intermetallic LaRhBi2 [P4/nmm]; Meep, on r2SCAN+rVV10; extinction ratio of the wire-grid polariser at a wavelength of 193 nm 20.6 dB; wire-grid polarizer transmittance at 193 nm 28 %
AgAlGeTe4 [I-4]; r2SCAN+rVV10; volume 30.9 Å^3/atom